Computed values

formula; case; theory; remark; result
gas-phase protolysis Pt(CH3)(cod)Cl + HCl → Pt(cod)Cl2 + CH4; cod: 1,5-cyclooctadiene; PW6B95-D3(BJ)//ωB97X-D3(BJ); the same calculation in ωB97M-V missed its lab check on activation energies; activation enthalpy ΔH‡ at 298 K for the singlet pathway from isolated reactants 79.2 kJ mol⁻¹
gas-phase reaction between MoOCl3 and N2H4 yielding the addition product Mo(NH2NH)(OH)Cl3; -; ωB97M-V//ωB97X-D3(BJ); not checked against measurements; 298 K activation enthalpy for the doublet channel measured from the separated-reactant asymptote 45.6 kJ mol⁻¹
gas-phase reaction of Si(CH3)3(N(CH3)2) with PH3 giving CH3N(CH3)Si(CH3)2PH2 and CH4; -; ωB97M-V//ωB97X-D3(BJ); this method missed its lab check on activation energies; activation enthalpy ΔH‡ at 298 K for the singlet pathway from isolated reactants 264.4 kJ mol⁻¹
the gas-phase oxidative addition MoHCp(CO)2 + SiH2Cl2 → MoH(SiH2Cl)CpCl(CO)2; -; ωB97M-V//ωB97X-D3(BJ); this method missed its lab check on activation energies; activation enthalpy ΔH‡ at 298 K for the singlet pathway from isolated reactants -51.2 kJ mol⁻¹
the gas-phase oxygen transfer Ir(acac)(cod) + N2O → IrO(acac)(cod) + N2; acac: acetylacetonate, cod: 1,5-cyclooctadiene; PW6B95-D3(BJ)//ωB97X-D3(BJ); "the same calculation in ωB97M-V missed its lab check on activation energies; strong spin-orbit coupling is left out; a far lower saddle may exist"; H(TS) − H(separated reactants) at 298 K on the triplet (S = 1) surface 166.2 kJ mol⁻¹
gas-phase reaction MoO(OH)3Cl + H2O → MoO(OH)4 + HCl; -; PW6B95-D3(BJ)//ωB97X-D3(BJ); "the same calculation in ωB97M-V missed its lab check on activation energies; the saddle lies below the separated products"; activation enthalpy ΔH‡ at 298 K for the singlet pathway from isolated reactants 7.4 kJ mol⁻¹
gas-phase reaction Si(CH3)(OH)3 + H2O → Si(OH)4 + CH4; -; PBE0-D3(BJ)//ωB97X-D3(BJ); the same calculation in ωB97M-V missed its lab check on activation energies; activation enthalpy ΔH‡ at 298 K for the singlet pathway from isolated reactants 144.5 kJ mol⁻¹
ligand redistribution Mo(C2H5)Cl3(g) + Zn(C2H5)2(g) → Mo(C2H5)2Cl2(g) + Zn(C2H5)Cl(g); -; PW6B95-D3(BJ)//ωB97X-D3(BJ); not checked against measurements; H(TS) − H(separated reactants) at 298 K on the triplet (S = 1) surface -5.7 kJ mol⁻¹
ligand redistribution SiH3N(CH3)2(g) + SiCl(CH3)3(g) → SiH2ClN(CH3)2(g) + SiH(CH3)3(g); -; PW6B95-D3(BJ)//ωB97X-D3(BJ); not checked against measurements; activation enthalpy ΔH‡ at 298 K for the singlet pathway from isolated reactants 147.9 kJ mol⁻¹
gas-phase reaction SiHI2CH3 + HI → SiHI3 + CH4; -; PW6B95-D3(BJ)//ωB97X-D3(BJ); the same calculation in ωB97M-V missed its lab check on activation energies; activation enthalpy ΔH‡ at 298 K for the singlet pathway from isolated reactants 175.6 kJ mol⁻¹
gas-phase reaction Mo(cyclo[CH2CHCHCHCHCHCH])(CO)2 + Si(OH)(CH3)(OSiH3)2 → MoH(cyclo[CH2CHCHCHCHCHCH])(OSi(CH3)(OSiH3)2)(CO)2; "second reactant: a molecular model of a silanol beside a methyl; surface modeled: a low-k organosilicate"; r2SCAN-D4//ωB97X-D3(BJ); not checked against measurements; activation enthalpy ΔH‡ at 298 K for the singlet pathway from isolated reactants -26.6 kJ mol⁻¹
the gas-phase protolysis Al(CH3)3 + (CH3)2NNH2 → Al(CH3N(CH3)NH)(CH3)2 + CH4; -; r2SCAN-D4//ωB97X-D3(BJ); the same calculation in ωB97M-V missed its lab check on activation energies; activation enthalpy ΔH‡ at 298 K for the singlet pathway from isolated reactants -10.0 kJ mol⁻¹
the gas-phase ligand exchange Pt(acac)2 + SiH2Cl2 → PtH(acac) + SiHCl2OC(CH3)(CHC(CH3)(O)); acac: acetylacetonate; PBE0-D3(BJ)//ωB97X-D3(BJ); not checked against measurements; activation enthalpy ΔH‡ at 298 K for the singlet pathway from isolated reactants 99.8 kJ mol⁻¹
gas-phase protolysis NbCp(CO)4 + HCl → NbCl(CO)4 + CpH; -; r2SCAN-D4//ωB97X-D3(BJ); "the same calculation in ωB97M-V missed its lab check on activation energies; a lower saddle may exist"; activation enthalpy ΔH‡ at 298 K for the singlet pathway from isolated reactants 128.4 kJ mol⁻¹
gas-phase reaction of the precursor Rh(hfac)(CO)2 with the co-reactant NH3, giving RhH(hfac)(NH2)(CO)2 by oxidative addition; hfac: hexafluoroacetylacetonate; ωB97M-V//ωB97X-D3(BJ); this method missed its lab check on activation energies; activation enthalpy ΔH‡ at 298 K for the singlet pathway from isolated reactants 164.6 kJ mol⁻¹
gas-phase silyl group transfer between CuI and SiHCl3 producing Cu(SiCl3) and HI; -; PBE0-D3(BJ)//ωB97X-D3(BJ); "not checked against measurements; the saddle lies below the separated products"; activation enthalpy ΔH‡ at 298 K for the singlet pathway from isolated reactants 58.1 kJ mol⁻¹